Simulation summary

According to DFT (PBEsol), the (001) facet of TlAg2AsS4 (I222, No. 23) (12.1 Å film) has a specific surface energy of 0.17 J/m2.